First-principles data

[r2SCAN+U] monoclinic BaGdMo2O6 (space group #4): density = 7.30 g/cm³, energy above the lowest-energy combination of other phases = 44 meV per atom
[r2SCAN+U] Cr3V2O10 (space group P1): cell volume per atom = 9.8 Å³/atom
[r2SCAN+U] MnFe2O6 (space group P312): formation energy per atom = -1.44 eV atom⁻¹
[r2SCAN+rVV10] Pb2(IO3)F3 (space group Aem2): cell volume per atom = 17.2 Å³/atom
[r2SCAN] LuAsOBr (space group P-3m1): calculated lowest direct bandgap = 1.78 eV
[r2SCAN] orthorhombic KAgSe2 (space group #47): magnetic moment = 0.00 μ_B/atom
[r2SCAN] orthorhombic Ba2Cu9S8 (space group #71), without spin polarization: formation energy per atom = -0.69 eV atom⁻¹
[r2SCAN] orthorhombic TaIrSi (space group #62): magnetic moment = 0.00 μ_B/atom
[derived from diffusion Monte Carlo on cohesion (with LDA's fixed nodes, against r2SCAN+rVV10)] trigonal AsSeBr (space group #156): decrease in cohesive energy E_coh with diffusion Monte Carlo (DMC) = 0.20 eV atom⁻¹
[r2SCAN] MoPt2-type VPt2: density = 16.95 g/cm³
[r2SCAN] LiBe2AlO4 (space group P-3m1): density = 3.22 g/cm³, energy above the lowest-energy combination of other phases = 37 meV per atom, cohesive energy per atom = 5.95 eV atom⁻¹
[r2SCAN] trigonal Li7Pd2As3 (space group #156): formation energy per atom = -0.70 eV atom⁻¹
[r2SCAN] Pb5CuF12 (space group Cmm2): cell volume per atom = 17.2 Å³/atom
[r2SCAN+rVV10] tetragonal FrBaCl3 (space group #140): magnetic moment = 0.00 μ_B/atom
[HSE06] tetragonal LiMg2GaSe4 (space group #82): formation energy per atom = -1.22 eV atom⁻¹
[r2SCAN] orthorhombic KPbBi (space group #44): calculated band gap = 0.00 eV